1. t-ZrO2 (space group P42/nmc) with 3.12% Sr on cation sites, 1.56% compensating V_O and 1.56% uncompensated V_O, each per O site, cell and ions relaxed to zero stress, single Zr31SrO62 SQS cell: LDA (remark: not checked against measurements) calculated band-gap energy (counting any defect levels) 1.28 eV
2. 3C-SiC (F-43m), point defect Mo(Si), 3C polytype, charge 0, spin 1, about Td symmetry, nucleus: Si with 4 C at 1.87 to 1.89 Å, 3.12 Å from the atom with the most spin, mean of 12 alike: r2SCAN on HSE06 geometries spin-up minus spin-down electron count in the atom's Voronoi cell 0.020 electrons
3. monoclinic HfO2 (P2_1/c), nearest-neighbor Ti(Hf)–S(O) pair, charge -1, spin 1/2, on the O site with 3 Hf at a mean 2.08 Å, about C1 symmetry, nucleus: Hf with 7 O at 2.04 to 2.25 Å, 3.24 Å from the atom with the most spin: r2SCAN on HSE06 geometries spin-up minus spin-down electron count in the atom's Voronoi cell 0.006 electrons
4. wurtzite AlN, nearest-neighbor Vac(Al)–Si(Al) pair, charge 0, spin 1, about C1 symmetry, nucleus: Al with 4 N at 1.87 to 1.89 Å, 1.89 Å from the atom with the most spin: HSE06 ²⁷Al quadrupolar coupling constant 3.80 MHz, quadrupolar asymmetry parameter η_Q 0.71, spin-up minus spin-down electron count in the atom's Voronoi cell 0.004 electrons, s-orbital spin population in the atom's PAW sphere -0.003 electrons, l = 1 component of the spin population in the atom's PAW sphere -0.004 electrons, N_d↑ − N_d↓ in the atom's PAW sphere 0.005 electrons
5. corundum (Al2O3), point defect Ru(i), charge +3, spin 1/2, about C1 symmetry, nucleus: Al with 6 O at 1.80 to 2.12 Å, 3.49 Å from the atom with the most spin: HSE06 (remark: the isotropic part lacks core polarization) isotropic component of the aluminum-27 hyperfine interaction 7.20 MHz, b(²⁷Al) = (A_∥ − A_iso)/2 1.01 MHz
6. reaction of adsorbed cyclo[CCH(O)CH2CH2CCHCH2CH2] with adsorbed O to adsorbed cyclo[CCH(O)CH2CH2CCHCHCH2] and OH on Rh(100): RPBE//rev-vdW-DF2 (remark: not checked against measurements) ΔE_rxn (species adsorbed separately) -0.61 eV
7. transition state of the gas-phase ligand exchange Rh(hfac)(CO)2 + SiH2I2 → RhI(CO)2 + SiH2IOC(CF3)(CHC(CF3)(O)), singlet path; hfac: hexafluoroacetylacetonate: ωB97X-D3(BJ) magnitude of the imaginary vibrational frequency 58 1/cm, net charge of the first reactant fragment from Hirshfeld population analysis 0.12 e
8. silicon (100)-(2×1) whose dimers each carry one OH and one hydrogen, with all OH on one side of the row, recoil ejection of SiH from the surface, SiH recoiling as a unit along the outward normal, bound to the surface by 3 Si–Si bonds, its Si initially 2.04 Å below the uppermost atom, 1.18 nm² supercell at 0 K: RPBE on r2SCAN geometries (remark: the same calculation in r2SCAN missed its lab check on differences between elements' cohesive energies) energy required to fully detach neutral SiH without re-optimisation of either fragment 6.24 eV
9. diamond (C), nearest-neighbor Vac(C)–O(C) pair, charge +1, spin 1/2, about Cs symmetry, nucleus: C with 4 C at 1.54 to 1.56 Å, 2.43 Å from the atom with the most spin, mean of 2 alike: PBEsol on HSE06 geometries (remark: may be spin-contaminated) isotropic ¹³C hyperfine coupling constant 21.6 MHz, b(¹³C) (where A∥ = a + 2b) 3.49 MHz, spin-up minus spin-down electron count in the atom's Voronoi cell 0.027 electrons
10. α-cristobalite SiO2(101) with a single-silanol density of 4.9 nm⁻², band of the Si-O stretch of OH bonded to Hf and Si (one mode per cell) at the reacting site before the step O-HfCl3* + MeOH → O-HfCl2(OMe)* + HCl (earlier: HfCl4 binds at O-H and loses Cl as HCl), cell covering 1.6 square nanometres: rev-vdW-DF2 average bond length for the stretching mode 1.688 angstrom
11. single W adatom on one layer of pseudomorphic Zn on Cu(111): transition-state theory on RPBE (remark: not checked against measurements; the adatom is metastable, as it's lower once it enters or rearranges the surface; functionals disagree on its spin; the added element's arrangement is assumed; the prefactor is assumed, and may be tenfold off) adatom hop rate per path along the easy diffusion direction at 25 °C 87 s⁻¹, adatom hop rate per path along the easy diffusion direction at 100 °C 17000 s⁻¹, adatom hop rate per path along the easy diffusion direction at 250 °C 7.1e+06 s⁻¹, adatom hop rate per path along the easy diffusion direction at 400 °C 2.2e+08 s⁻¹
12. HfZrO4 (P-1), point defect Sc(Hf), ordered alloy, elemental reference states for all atomic chemical potentials: r2SCAN with HSE06 band edges (remark: not checked against measurements) ΔH_f (E_F = E_VBM + E_g/2) 1.01 eV, stable charge state q at midgap E_F -1 e
13. the reaction MoH2(EtCp)2* → MoH(EtCp)2* + H* on Mo(110) precovered with 9.1 NH per nm², 1.75 nm² cell: harmonic transition-state theory on optB88-vdW//rev-vdW-DF2 (remark: the same calculation in rev-vdW-DF2 missed its lab check on clean surfaces' barriers; the layer has a lower arrangement that the search missed; the barrier may be far too high, as the path may not begin at the reactant's lowest pose; may be too fast, as any rise to the separated fragments isn't counted) log10 of the reactive sticking coefficient at 300 °C, neglecting site blocking by the layer 0.0
14. B_Si + H near the SiO2/Si(001) interface (model 2), z = 0.6 Å into amorphous SiO2, with z = 0 at interface 1: HSE06 (remark: one site in one model; a metastable level; this method missed its lab check) Fermi energy relative to the Si VBM at which charge states +2 and +1 are equally stable 0.01 eV
15. amorphous La2Si2O7, one H2O molecule, at one cell's lowest site, centred 2.52 Å from the nearest atom of the undisturbed glass, closest contact H to O 1.66 Å, at rest: r2SCAN+rVV10 (remark: a learned potential made the glass; for the intact gas, which may also react with the glass) net Bader charge on the molecule -0.03 e, maximum bond length in the molecule 0.994 angstrom, maximum displacement d_max of any glass atom 0.31 angstrom, ΔE_strain of the amorphous host 0.30 eV
16. (100) HfF4 surface, ligand transfer F* + CCl4 → Cl* + CFCl3, which hands Cl to a top Hf atom (originally bonded to 6 F), simulation cell with a 1.52 nm² cross-section parallel to the surface: RPBE//r2SCAN+rVV10 (remark: r2SCAN+rVV10 missed its lab check on barriers) intrinsic barrier from the adsorbed state 0.89 eV, ΔE_TS (relative to the separated reactants) 1.28 eV, E_a,rev (from an intermediate) 0.07 eV
17. gas-phase dissociation Co(acac)(C2H4) → Co(C2H4) + acac, acac: acetylacetonato: B2GP-PLYP-D3(BJ)//ωB97X-D3(BJ) (remark: not checked against measurements; spin-contaminated; a ground state's spin is unsure) BDE at 0 K 4.92 eV
18. gas-phase ligand exchange MoOCl4 + Al(N(CH3)2)3 → MoO(N(CH3)2)Cl3 + Al(N(CH3)2)2Cl: ωB97M-V//ωB97X-D3(BJ) (ωB97X-V for some structures) (remark: not checked against measurements) H(TS) − H(separated reactants) at 298 K on the singlet (S = 0) surface -89.4 kJ mol⁻¹
19. N vacancy near the interface of SiO2 on polar GaN surfaces, 3.2 Å into GaN from interface 2, N-face GaN (000-1) / SiO2, 4-fold Ga coordination: HSE06 (remark: one site in one model) net spin polarization N↑ − N↓ in charge state +2 1 μB, d_min(Ga–Ga) across the vacancy, q = +2 3.37 angstrom, largest Hirshfeld-projected spin on any one atom, an Ga atom, charge state +2 0.19 μB
20. reaction Rh(acac)3* → Rh(acac)2* + acac* on Al/Rh-terminated RhAl(110), acac: acetylacetonate: harmonic transition-state theory on rev-vdW-DF2 (remark: this method missed its lab check on barriers; the barrier may be far too high, as the path may not begin at the reactant's lowest pose; DFT didn't follow the whole path) log10 k_fwd (s⁻¹) at 200 °C 2.8, log10 k_fwd (s⁻¹) at 300 °C 4.8, log10 k_fwd (s⁻¹) at 400 °C 6.3
21. Co(CH3NC(CH3)NCH3)* → Co* + CH3NC(CH3)NCH3* on Co(0001), Me-amd: N,N'-dimethylacetamidinate: optB88-vdW//rev-vdW-DF2 (remark: this method puts whole depositions too far uphill) ΔE_rxn (species adsorbed separately) 0.03 eV
22. substitutional Rh on the Si site 4.6 Å below the Si/Ti-terminated C54-TiSi2(131) surface, indices refer to a cell with a < b < c: rev-vdW-DF2 (remark: this method missed its lab check on pure metals) E_f(Rh_Si) with respect to solid Rh and Si 0.98 eV
23. a-Ga-Zn-O (cation ratio Ga:Zn = 1:5), Zn atom (bonded to 4 O; 2.75 Å from the defect) at interstitial H (charge +1; as a hydroxyl; nearest metals Zn at 2.3 Å, Zn at 2.5 Å, Zn at 2.5 Å, Zn at 2.6 Å and Zn at 2.7 Å): r2SCAN (remark: such values missed their lab check; a learned potential made the glass) ⁶⁷Zn NMR quadrupolar coupling parameter C_Q 23.7 MHz, η_Q 0.22
24. non-crystalline In–Ga–Zn oxide with [In]:[Ga]:[Zn] = 2:1:3, O atom (neighbours Ga at 1.88 Å (which has 4 O), Ga at 1.90 Å (5 O), Zn at 1.96 Å (4 O)), no defects, quench #3, broadening = 1 eV, energy calibrated to expt. ZnO peak: r2SCAN with half a core hole (remark: not checked against measurements; a learned potential made the glass) O K-edge XANES peak height (absolute cross section, peak 1 of 2) 1.11 Mb, O K-edge absorption cross section at the 2nd of 2 peaks 0.99 Mb